Simulation summary

Crystal; Symmetry; Method; Remark; ΔE_mix vs. P63/mmc Mg and P63/mmc Li [meV atom⁻¹]
LiMg7 intermetallic; P-6m2; PBE; doubtful; -15.48
Li5Mg3 intermetallic; Cmmm; PBE; doubtful: the cell and its end members may not have kept one structure; -45.16